{"formula": "SiO₂/Si(001) interface (model 2)", "case": "Si dangling bond (backed by three Si, a model of the Pb1 centre) with added F near the interface, 1.1 Å into the Si from interface 2", "xc": "HSE06", "remark": "one site in one model", "net spin magnetic moment in charge state 0 [Bohr magnetons]": 0.00, "F–Si bond length, the shortest bond of the F atom, in charge state 0 [Å]": 1.618, "net atomic charge on the F atom from IAO population analysis, charge state 0 [e]": -0.54}
{"formula": "O on C's site with added H near the interface of nitrided SiO2 on the polar faces of 4H-SiC", "case": "6.8 Å into the 4H-SiC from interface 1, the Si face, (0001), of 4H-SiC against nitrided SiO2", "xc": "HSE06", "remark": "one site in one model; the passivant doesn't stay bonded at the defect", "net spin magnetic moment in charge state -1 [Bohr magnetons]": 0.00}
{"formula": "monolayer penta-PdS₂ (free-standing) containing Ag_Pd", "xc": "HSE06", "remark": "such sites, shapes and spins missed their lab check", "N_↑ − N_↓ (q = -1) [Bohr magnetons]": 0.0, "Ag–S bond length to the nearest neighbor (q = -1) [Å]": 2.51, "Bader partial charge on the Ag atom, cell charge -1 [e]": 0.45}
{"formula": "ordinary As-As bond with an additional oxygen atom close to the interface between an Al₂O₃ overlayer and As-terminated GaAs(001)", "case": "1.0 Å into the GaAs from interface 1, the upper As-terminated (001) face of GaAs against Al2O3", "xc": "HSE06", "remark": "one site in one model; the passivant doesn't stay bonded at the defect; the defect moves or rebonds away from this site", "net spin magnetic moment in charge state -1 [Bohr magnetons]": 1, "O–Al bond length, the shortest bond of the O atom, in charge state -1 [Å]": 1.696, "net atomic charge on the O atom from IAO population analysis, charge state -1 [e]": -0.89, "Hirshfeld spin on the main spin-bearing atom, As, q = -1 [Bohr magnetons]": 0.41}
{"formula": "Fe on Ga's site near the interface of amorphous Al2O3 on amorphous InGa3Zn2O8", "case": "0.4 Å into the amorphous InGa3Zn2O8 from interface 1, at a site bonded to 4 O", "xc": "HSE06", "remark": "one site in one model", "net spin magnetic moment in charge state +3 [Bohr magnetons]": 2, "Fe–O bond length, the shortest bond of the Fe atom, in charge state +3 [Å]": 1.576, "net atomic charge on the Fe atom from IAO population analysis, charge state +3 [e]": 1.64, "Hirshfeld spin on the main spin-bearing atom, Fe, q = +3 [Bohr magnetons]": 1.38}
{"formula": "O vacancy near the o-HfO₂(100)/a-SiO₂ interface", "case": "1.8 Å into the orthorhombic HfO2 from interface 1, at a site bonded to 3 Hf", "xc": "HSE06", "remark": "one site in one model", "net spin magnetic moment in charge state 0 [Bohr magnetons]": 0.00, "smallest Hf-Hf interatomic distance across the vacant site (charge state 0) [Å]": 3.37}
{"formula": "a Si vacancy near the interface of HfO2/SiO2 on Si(001)", "case": "1.7 Å into the Si from interface 1, the upper (001) face of Si against SiO2, at a site bonded to 4 Si", "xc": "HSE06", "remark": "one site in one model", "net spin magnetic moment in charge state -2 [Bohr magnetons]": 0.00, "smallest Si-Si interatomic distance across the vacant site (charge state -2) [Å]": 3.25}
{"formula": "a Ge dangling bond (backed by two Ge and one O) with Sb in place of the Ge near the interface of GeO2 on Ge(001)", "case": "0.8 Å into the Ge from interface 1", "xc": "HSE06", "remark": "one site in one model", "net spin magnetic moment in charge state 0 [Bohr magnetons]": 0.00, "Sb–O bond length, the shortest bond of the Sb atom, in charge state 0 [Å]": 1.940, "net atomic charge on the Sb atom from IAO population analysis, charge state 0 [e]": 0.82}
{"formula": "Au at the Si site with added H near the interface of a HfO₂/SiO₂ bilayer on Si₀.₇₅Ge₀.₂₅(001) strained to match Si", "case": "3.0 Å into the Si0.75Ge0.25 from interface 1, the upper (001) face of Si0.75Ge0.25 against SiO2", "xc": "HSE06", "remark": "one site in one model", "net spin magnetic moment in charge state 0 [Bohr magnetons]": 0.00}
{"formula": "near-interface H_i at the GaN(11̄00)/SiO₂ interface", "case": "3.3 Å into the amorphous SiO2 from interface 1, bonded to 1 O at charge +1, bonded to 1 Si at charge -1", "xc": "HSE06", "remark": "one site in one model", "net spin magnetic moment in charge state -1 [Bohr magnetons]": 0.00, "H–Si bond length, the shortest bond of the H atom, in charge state -1 [Å]": 1.462, "net atomic charge on the H atom from IAO population analysis, charge state -1 [e]": -0.18}
{"formula": "N on O's site near the interface of amorphous HfO2 on amorphous InGaZn4O7", "case": "4.0 Å into the amorphous InGaZn4O7 from interface 2, at a site bonded to 1 Ga + 2 Zn", "xc": "HSE06", "remark": "one site in one model", "net spin magnetic moment in charge state +4 [Bohr magnetons]": 1, "N–O bond length, the shortest bond of the N atom, in charge state +4 [Å]": 1.309, "net atomic charge on the N atom from IAO population analysis, charge state +4 [e]": 0.12, "Hirshfeld spin on the main spin-bearing atom, N, q = +4 [Bohr magnetons]": 0.50}
{"formula": "O vacancy near the o-HfO₂(100)/a-Al₂O₃ interface", "case": "0.8 Å into the orthorhombic HfO2 from interface 1, at a site bonded to 1 Al + 2 Hf", "xc": "HSE06", "remark": "one site in one model", "net spin magnetic moment in charge state +2 [Bohr magnetons]": 0.00, "shortest Al-Hf distance across the vacancy in charge state +2 [Å]": 3.23}
{"formula": "free-standing monolayer 1H-MoS₂ with one Re_Mo substitutional defect and one adsorbed Hf atom", "case": "at its deepest site", "xc": "r²SCAN+rVV10", "remark": "a lower state that displaces an atom of the sheet isn't counted", "M_tot [Bohr magnetons]": 1}
{"formula": "near-interfacial H_i defect in an a-La₂O₃/a-HfO₂ stack", "case": "5.2 Å into the amorphous HfO2 from interface 1, bonded to 1 O at charge +1, bonded to 3 Hf at charge -1", "xc": "HSE06", "remark": "one site in one model", "net spin magnetic moment in charge state +1 [Bohr magnetons]": 0.00, "H–O bond length, the shortest bond of the H atom, in charge state +1 [Å]": 0.966, "net atomic charge on the H atom from IAO population analysis, charge state +1 [e]": 0.36}
{"formula": "oxygen vacancy with 2 incorporated hydrogen atoms near the interface of amorphous ZrO₂ on amorphous SiO₂", "case": "0.3 Å into the amorphous ZrO2 from interface 1", "xc": "HSE06", "remark": "one site in one model", "net spin magnetic moment in charge state 0 [Bohr magnetons]": 0.00}
{"formula": "Ga-site vacancy close to the interface of Si₃N₄ on the polar Al₀.₂₅Ga₀.₇₅N faces", "case": "3.2 Å into the Al0.25Ga0.75N from interface 1, the metal face, (0001), of Al0.25Ga0.75N against Si3N4, at a site bonded to 4 N", "xc": "HSE06", "remark": "one site in one model; the defect moves or rebonds away from this site", "net spin magnetic moment in charge state +2 [Bohr magnetons]": 1, "smallest N-N interatomic distance across the vacant site (charge state +2) [Å]": 1.25, "Hirshfeld spin on the main spin-bearing atom, Ga, q = +2 [Bohr magnetons]": 0.18}
{"formula": "missing Ge atom close to the HfO₂/Ge(001) heterointerface", "case": "1.8 Å into the Ge from interface 1, the upper (001) face of Ge against HfO2, at a site bonded to 4 Ge", "xc": "HSE06", "remark": "one site in one model", "net spin magnetic moment in charge state -2 [Bohr magnetons]": 0.00, "smallest Ge-Ge interatomic distance across the vacant site (charge state -2) [Å]": 3.12}
{"formula": "Ga_Al near the Al₂O₃/GaN(0001) interface", "case": "4.9 Å into the amorphous Al2O3 from interface 2, the N face, (000-1), of GaN against Al2O3, at a site bonded to 5 O", "xc": "HSE06", "remark": "one site in one model", "net spin magnetic moment in charge state 0 [Bohr magnetons]": 0.00, "Ga–O bond length, the shortest bond of the Ga atom, in charge state 0 [Å]": 1.789, "net atomic charge on the Ga atom from IAO population analysis, charge state 0 [e]": 1.16}
{"formula": "an O vacancy near the interface of amorphous Al2O3 on monolayer MoS2", "case": "6.3 Å into the amorphous Al2O3 from interface 2, at a site bonded to 3 Al", "xc": "HSE06+D3(BJ)", "remark": "one site in one model", "net spin magnetic moment in charge state +2 [Bohr magnetons]": 0.00, "smallest Al-Al interatomic distance across the vacant site (charge state +2) [Å]": 3.22}
{"formula": "Si on C's site near the interface of Al2O3 on 4H-SiC(0001)", "case": "3.2 Å into the 4H-SiC from interface 2, the C face, (000-1), of 4H-SiC against Al2O3, at a site bonded to 4 Si", "xc": "HSE06", "remark": "one site in one model", "net spin magnetic moment in charge state +1 [Bohr magnetons]": 1, "distance from the Si atom to its nearest bonded neighbour, Si, charge state +1 [Å]": 2.184, "net atomic charge on the Si atom from IAO population analysis, charge state +1 [e]": -0.13, "Hirshfeld spin on the main spin-bearing atom, Si, q = +1 [Bohr magnetons]": 0.21}
{"formula": "N-on-O substitutional defect near the amorphous Al₂O₃/amorphous InGaZnO₄ heterointerface", "case": "6.6 Å into the amorphous InGaZnO4 from interface 2, at a site bonded to 2 Ga + 1 In + 1 Zn", "xc": "HSE06", "remark": "one site in one model", "net spin magnetic moment in charge state 0 [Bohr magnetons]": 1, "N–Ga bond length, the shortest bond of the N atom, in charge state 0 [Å]": 1.937, "net atomic charge on the N atom from IAO population analysis, charge state 0 [e]": -0.83, "Hirshfeld spin on the main spin-bearing atom, N, q = 0 [Bohr magnetons]": 0.60}
{"formula": "Ge monovacancy in the vicinity of the Si₀.₅Ge₀.₅(001)/SiO₂ interface with Si₀.₅Ge₀.₅ epitaxially strained to Si", "case": "3.3 Å into the Si0.5Ge0.5 from interface 2, at a site bonded to 2 Ge + 2 Si", "xc": "HSE06", "remark": "one site in one model", "net spin magnetic moment in charge state 0 [Bohr magnetons]": 0.00, "shortest Si-Ge distance across the vacancy in charge state 0 [Å]": 3.03}
{"formula": "an N vacancy near the interface of Si2N2O on Si(001)", "case": "4.3 Å into the amorphous Si2N2O from interface 1, at a site bonded to 3 Si", "xc": "HSE06", "remark": "one site in one model", "net spin magnetic moment in charge state -1 [Bohr magnetons]": 0.00, "smallest Si-Si interatomic distance across the vacant site (charge state -1) [Å]": 2.30}
{"formula": "near-interfacial O_i defect in an a-HfO₂/a-InGa₃Zn₂O₈ stack", "case": "2.5 Å into the amorphous HfO2 from interface 1, bonded to 2 Hf + 1 O at charge +2, bonded to 3 Hf + 1 Zn at charge -2", "xc": "HSE06", "remark": "one site in one model; the defect moves or rebonds away from this site", "net spin magnetic moment in charge state +1 [Bohr magnetons]": 1, "O–Zn bond length, the shortest bond of the O atom, in charge state +1 [Å]": 1.959, "net atomic charge on the O atom from IAO population analysis, charge state +1 [e]": -0.91, "Hirshfeld spin on the main spin-bearing atom, O, q = +1 [Bohr magnetons]": 0.49}